A pair made of a substitutional germanium dopant and a substitutional nitrogen dopant (Ge_Si–N_Si) in c-silicon (charge 0, spin 1/2, about C3v symmetry, nucleus: Si with 4 Si at 2.35 to 2.36 Å, 7.6 Å from the atom with the most spin, mean of 3 alike) was studied in DFT-HSE06 (remark: sensitive to the k-mesh; the isotropic part lacks core polarization), where its smallest-magnitude principal value of the ²⁹Si hyperfine tensor equals -5.80 MHz, its ²⁹Si A-tensor principal component of second-largest magnitude equals -6.16 MHz and its ²⁹Si A-tensor eigenvalue of greatest magnitude equals -8.17 MHz.